DFT results

KFr2SbBr6 [Fm-3m] was studied in r2SCAN+rVV10 shifted to the HSE06 gap, where its n∞ equals 1.91, its high-frequency relative permittivity equals 3.65, its index of refraction n for 589 nm light equals 1.99, its Abbe number equals 14, its direct optical absorption onset E_onset at 1 μm⁻¹ equals 3.60 eV and its calculated energy difference ΔE (absorption onset minus band gap) equals 0.00 eV.
dolomite-type SrSnB2O6 [R-3] was studied in r2SCAN shifted to the HSE06 gap, where its n∞ equals 1.70, its high-frequency relative permittivity equals 2.90, its index of refraction n for 589 nm light equals 1.72, its birefringence Δn at long wavelengths equals 0.068, its birefringence at a wavelength of 589 nm equals 0.072 and its Abbe number equals 61.
Within r2SCAN+U shifted to the HSE06 gap, RbAlCrF6 [Imma] is found to have a n∞ of 1.42, a high-frequency relative permittivity of 2.01, an index of refraction n for 589 nm light of 1.43, a birefringence Δn at long wavelengths of 0.019, a birefringence at a wavelength of 589 nm of 0.021 and an Abbe number of 88.
C12H12CoN10O2 [P2_1/c] was studied in r2SCAN+rVV10 shifted to the HSE06 gap, where its n∞ equals 1.76, its high-frequency relative permittivity equals 3.09, its index of refraction n for 589 nm light equals 1.79, its birefringence Δn at long wavelengths equals 0.418, its birefringence at a wavelength of 589 nm equals 0.456 and its Abbe number equals 30.